Task: estimate the r2SCAN on r2SCAN+rVV10 geometries result for a surface O atom (bonded to Si, and to Hf of the adsorbate; 0.4 Å below the adsorbate-free surface's top heavy atom) beside the adsorbed product of the step O-HfCl3* + iPrOH → O-HfCl2(OiPr)* + HCl (earlier: HfCl4 binds at O-H and loses Cl as HCl) on silanol-terminated SiO<sub>2</sub> (α-cristobalite, (101) face) with 4.9 single ≡Si–OH sites per nm² (adsorbed at an areal density of 0.61/nm²) (remark: the product may have lower forms).
Answer: Bader effective charge of oxygen in the ground state -1.44 e and Bader charge on O in the core-hole state, including the charge of the hole -0.82 e